Crystal  Space group  System  Method  Remark  Result
single Y atom on freestanding 1H-MoSe₂ monolayer with an Se divacancy formed by removing the top and bottom Se atoms of one column  -  -  r²SCAN+rVV10  this method missed its lab check  E_ads at the most favorable site, referenced to the isolated atom, positive for binding 5.15 eV; energy at the top of the pass-through barrier, relative to the atom far from the sheet -2.57 eV; adsorption energy at the most stable site relative to bulk Y, negative if more stable than the bulk -0.81 eV; E_f of the penetration transition state (μ_Y = bulk Y) 1.76 eV; energy of the most strongly bound site measured from the adatom state on the pristine sheet -2.99 eV; energy difference between the penetration transition state and an adatom on the pristine sheet, positive if the transition state is higher -0.41 eV
tetragonal-phase (P4mm) PbTiO₃(001) with SrO-terminated SrRuO₃(001) top and bottom contacts shorted together  -  17 cation planes thick, ending in TiO2, cubic perovskite SrRuO3 strained to fit the film, abrupt single-domain model, at the interface that the polarization points away from  r²SCAN+rVV10  not checked against measurements  d(outermost film cations–first electrode plane) 2.02 Å; Δz_buckling (first electrode layer) 0.17 Å; areal Bader charge density of the nearer half of the electrode 2.09 e/nm²; average Bader charge per O atom in the film's outermost O layer -1.29 e; maximum vertical offset Δz of the film's O from its outermost cations (positive toward the electrode) 0.18 Å
CH₂NH₂(ads) → CH₂(ads) + NH₂(ads) on Ru(0001)  -  -  RPBE//rev-vdW-DF2  -  activation barrier relative to the adsorbed reactant 1.16 eV
(11-24)[1-100] symmetric tilt grain boundary in AlB2-type TiB2  -  -  LAK + Landauer transport  the same calculation in r2SCAN missed its lab check on pure metals' clean boundaries; a lower structure may exist  RA product 5.36 fΩ m²; mean reflection coefficient for electrons 63.2 %; ballistic Landauer conductance per unit area 0.1180 ×10¹⁵ S/m²
hydroxylated monoclinic HfO2(-111), with 2.3 terminal OH and 2.3 bridging OH per nm²  -  C atom (in C10H24MoN3; bonded to 3 H and C; 2.3 Å above the adsorbate-free surface's top heavy atom; one of 3 alike) of the adsorbed product of the step O-H* + Mo(NtBu)2(NMe2)2 → O-Mo(NtBu)2(NMe2)* + HNMe2, coverage 0.76 per nm²  r²SCAN ΔSCF on r²SCAN+rVV10 geometries  not checked against measurements; the product may have lower forms  core-level C 1s binding-energy shift (relative to C bonded to 3 H and C in gaseous Mo(NtBu)2(NMe2)2) -0.45 eV; initial-state part of the C 1s shift (relative to C bonded to 3 H and C in gaseous Mo(NtBu)2(NMe2)2) 0.42 eV; final-state (screening) part of the C 1s shift (relative to C bonded to 3 H and C in gaseous Mo(NtBu)2(NMe2)2) -0.87 eV
antipolar orthorhombic (Pbca) HfO2 with Zr on 50% of the cation sites  -  stress-free, one quasi-random Hf16Zr16O64 cell  HSE06 on r²SCAN+rVV10 geometries  not checked against measurements  E − E_Pca2_1 -10.5 meV per formula unit
diamond cubic silicon  -  Oᵢ-Zn_Si pair, charge state 0, C_2v symmetry  PBEsol at r²SCAN's lattice  -  average distance between the defect O and its 2 neighbouring Si atoms in a supercell of 64 lattice sites sampled at a single k-point 1.732 Å
(1,3-cyclohexadiene)(methylcyclopentadienyl)iridium adsorbed on bare Cu(111)  -  not dissociated, surface concentration 0.67E14 cm-2  r²SCAN+rVV10  this method missed its lab check  adsorption energy E_ads (negative = exothermic) -0.94 eV
the reaction HI* → H* + I* on Ni-terminated δ-Ni2Si(100) (axes b < a < c)  -  -  optB88-vdW//rev-vdW-DF2  not checked against measurements  ΔrE for separately adsorbed species -1.43 eV
SiH/Mo(111) adsorption system  -  -  optB88-vdW//rev-vdW-DF2  the same calculation in rev-vdW-DF2 missed its lab check  formation energy w.r.t. SiH₄(g) + H₂(g) -1.82 eV
organosilica glass (SiCOH) with equimolar CH3 and Si (model composition Si₂₂C₂₂O₃₃H₆₆)  -  one triplet O2 molecule, transition-state structure in one cell's limiting constriction, whose centre lies 1.83 Å from the nearest atom of the undistorted network, shortest contact 2.51 Å from guest O to host H  r²SCAN+rVV10  the glass is a bond-switching model; the search can miss sites where the gas takes an electron or reacts; the top is approximate, as no saddle converged  harmonic vibrational frequency of the guest's highest mode with the glass atoms frozen 1630 cm-1; 2nd highest harmonic eigenfrequency of the guest with the glass immobilised 140 cm-1; guest harm. vib. freq. (3rd highest, glass fixed) 110 cm-1; ω_harm of the guest (4th highest mode, fixed host) 80 cm-1; ω_harm of the guest (5th highest mode, fixed host) 70 cm-1
fluorinated monoclinic ZrO₂(001), with 7.5 bridging F per nm², after adsorbing 5.6 HF per nm²  -  1.07 nm² surface cell  r²SCAN+rVV10  a rebuilt layer, which a real surface needn't reach  mean net atomic charge (Bader) of added F with 1 Zr neighbors -0.73 e; mean F-Zr bond length for added fluorine bonded to 1 Zr 1.976 Å
InGaZnO₄ in the amorphous phase  -  Ga atom (bonded to 4 O; 2.75 Å from the defect) at an O vacancy (charge +2; the missing O was bonded to 2 In, 1 Ga and 1 Zn; nearest metals Zn at 2.5 Å, In at 2.5 Å, Ga at 2.7 Å, In at 2.8 Å and Zn at 3.1 Å)  DFT (r2SCAN)  such values missed their lab check; a learned potential made the glass  ⁷¹Ga QCC (C_Q) -15.0 MHz; EFG asymmetry parameter η 0.74
F_O in amorphous In-Ga-Zn-O (In:Ga:Zn = 3:1:2)  -  charge -1, as a fluoride ion, with two electrons trapped near it, with F bonded to In at 2.20 Å, In at 2.34 Å  DFT (r2SCAN)  a learned potential made the glass; the ion has left its site, so it's more like an interstitial near a neutral vacancy  highest harmonic LVM wavenumber of the defect in a rigid host 348 cm-1; Bader charge on that F atom -0.82 e
AlFI_ad → AlI_ad + F_ad on Al-terminated γ-TiAl (110)  -  -  harmonic transition-state theory on rev-vdW-DF2  this method missed its lab check on barriers  base-10 logarithm of the forward reaction rate constant in s⁻¹ at 200 °C 7.3; base-10 logarithm of the forward reaction rate constant in s⁻¹ at 300 °C 8.3; base-10 logarithm of the forward reaction rate constant in s⁻¹ at 400 °C 9.0; log10 kb (s⁻¹ per site, unit coverages) at 300 °C 11.0
β-Si3N4(0001) with 6.0 NH2 and 6.0 NH per nm²  -  etch step (*N)2(*NH)Si(CF3) + H2O(g) → (*N)2Si(CF3)(OH) + *NH2 (H2O breaking the Si-N back bond (to *NH)), 1.50 nm² cell  r²SCAN+rVV10  not checked against measurements  reactant adsorption energy before reaction (negative means binding) -0.52 eV; reaction energy relative to the separated reactants 1.70 eV
the reactant complex of the gas-phase silylation InCl3 + SiHCl3 → In(SiCl3)Cl2 + HCl  -  singlet  PBE0-D3(BJ)//ωB97X-D3(BJ)  not checked against measurements  ΔH(298 K) relative to separated reactants -30.3 kJ/mol
4H-SiC  P63mc  Si on C's site, 4H polytype, charge +1, spin 1/2, on the quasi-cubic site of C, about C1 symmetry, nucleus: C with 4 Si at 1.85 to 1.90 Å, 3.18 Å from the atom with the most spin  r²SCAN on HSE06 geometries  in a test radical the isotropic part was over 25% off the all-electron value  isotropic ¹³C hyperfine coupling constant 6.44 MHz; ¹³C anisotropic hyperfine parameter b (A∥ = a + 2b) 3.84 MHz
GaN (101̄0) (clean surface, in-plane strain +3.0%)  -  neutral O atom on N's site, 1.40 nm² surface cell  r²SCAN+rVV10  includes a rearrangement of the surface  mean length of the O atom's bonds to the host (in the fourth atomic layer) 2.06 Å
hexagonal La2O3  P-3m1  Al on La's site, net spin 1 μB at charge +1 and 0 μB at charge 0  hybrid DFT (HSE06)  the host itself traps this carrier about as well  transition level ε(+1/0) measured from the VBM 0.70 eV; transition level ε(+1/0) measured down from the CBM 4.54 eV
alpha-quartz silica  P3₂21  Mg_Si-B_Si pair, charge -1, C1 symmetry, local vibrational mode: the 2nd highest of 4  RPBE at r²SCAN's lattice  its lab check passed, but had no case like this  ω_harm 1321 cm-1
amorphous Ta2O5 with 4.7 OH per nm²  -  H2O adsorbed on a full inhibitor layer of aniline (bound by aniline + OH* → C6H6N* + H2O; 3.9 per nm²), 1.27 nm² cell  transition-state theory on rev-vdW-DF2//r²SCAN+rVV10  r2SCAN+rVV10 missed its lab check on layers' densities and losses; one patch of a glass that a learned potential made; the slab has a lower form  Arrhenius E_des for intact molecular desorption at 250 °C 0.68 eV; log10 of the rate coefficient for molecular desorption in s⁻¹ at 150 °C 8.0; log10 of the rate coefficient for molecular desorption in s⁻¹ at 250 °C 9.6; log10 of the rate coefficient for molecular desorption in s⁻¹ at 350 °C 10.6; log10 of the rate coefficient for molecular desorption in s⁻¹ at 450 °C 11.3
gaseous GeH2(OH)  -  name: dihydrido(hydroxo)germanium  binary-encounter-Bethe (BEB) theory on Hartree-Fock orbitals with an ωB97M-V threshold  not checked against measurements  total cross section for ionization by electron impact at 70 eV 5.87 Å²; total cross section for ionization by electron impact at 100 eV 5.66 Å²; total cross section for ionization by electron impact at 200 eV 4.45 Å²; total cross section for ionization by electron impact at 500 eV 2.59 Å²; total cross section for ionization by electron impact at 1000 eV 1.57 Å²
RuCp2 adsorbed on bare TiN(111), ending in Ti  -  not dissociated, surface concentration 1.08E14 cm-2  rev-vdW-DF2  partly dissociated, with a bond stretched by over 18%; at best metastable, as a reacted form is lower in r2SCAN+rVV10  shortest Ru-Ti bond length between adsorbate and surface 2.59 Å